Simulation summary

crystal  system  method  remark  result
Ir deposition on an Ir(111) substrate by thermal ALD with sequential exposures to IrCl(CO)$_{3}$ and then CH$_{3}$CH(CH$_{3}$)OH  doses: 10 Pa for 2 s then 100 Pa for 10 s, with 5 s purges  a mean-field microkinetic model on rev-vdW-DF2 (worse than guessing on published processes)  this model missed its lab check; the model has no sink for the precursor's carbon, so any that stays limits growth; no growth of Ir; that may be false, as this functional puts deposition too far uphill; not yet steady  net areal density of Ir atoms added per cycle at 100 °C 0.00 atoms/nm²
thermal ALD of IrSi on Si-terminated IrSi(011) (axes b < a < c) from Ir(Me-amd)(CO)2, then SiH3N(CH3)2  doses: 10 Pa for 2 s then 100 Pa for 10 s, with 5 s purges, Me-amd: N,N'-dimethylacetamidinate  a mean-field microkinetic model on r2SCAN+rVV10//rev-vdW-DF2 (worse than guessing on published processes)  this model missed its lab check; growth from the precursor alone may be false; the precursor already loosens a ligand as it lands; the model has no sink for the precursor's carbon, so any that stays limits growth; no growth of IrSi, with solid SiC favoured; that may be false, as this functional puts deposition too far uphill  net areal density of Ir atoms added per cycle at 100 °C 0.00 atoms/nm²; net areal density of Si atoms added per cycle at 100 °C 0.00 atoms/nm²